{"compound": "Pd₂NiAu", "space_group": "P4/mmm, #123", "method": "PBEsol+DMFT", "maximum long-time d-shell magnetic moment in the paramagnetic phase [Bohr magnetons]": 0.856, "largest instantaneous d-shell magnetic moment [Bohr magnetons]": 1.066}
{"compound": "Pt2Au", "system": "(0001) film, about 14 Å thick ({111} on the underlying cubic axes), with Pd for the outermost Pt", "method": "PBEsol+DMFT", "maximum long-time d-shell magnetic moment in the paramagnetic phase [Bohr magnetons]": 0.054, "largest instantaneous d-shell magnetic moment [Bohr magnetons]": 0.610, "quasiparticle mass renormalization": 1.036}
{"compound": "Rh₂CoAl", "space_group": "P3m1, #156", "system": "(112̄0) facet, film thickness 4.0 Å", "method": "PBEsol+DMFT", "maximum long-time d-shell magnetic moment in the paramagnetic phase [Bohr magnetons]": 1.298, "largest instantaneous d-shell magnetic moment [Bohr magnetons]": 1.761, "quasiparticle mass renormalization": 2.605}
{"compound": "η-manganese(II) nitride", "space_group": "I4/mmm, #139", "system": "(101) facet, film thickness 10.9 Å", "method": "PBEsol+DMFT", "remark": "not the ground state", "maximum long-time d-shell magnetic moment in the paramagnetic phase [Bohr magnetons]": 4.589, "largest instantaneous d-shell magnetic moment [Bohr magnetons]": 4.637}